transition-state theory on r2SCAN+rVV10 run on a single Ir adatom on Cu(111) under 3% of biaxial compression (remark: not checked against measurements; only a scale, as the barrier is under 3 kT) finished: Γ_hop per path in the easiest direction at 250 °C = 2.1e+11 s⁻¹, Γ_hop per path in the easiest direction at 400 °C = 3.5e+11 s⁻¹
CCSD(T)//ωB97X-D3(BJ) run on gas-phase protolysis IrCp(CO)2 + HCOOH → Ir(HCOO)(CO)2 + CpH (remark: the same calculation in ωB97M-V missed its lab check on transition metals' reaction enthalpies) finished: ΔrH(298 K) = 69.7 kJ/mol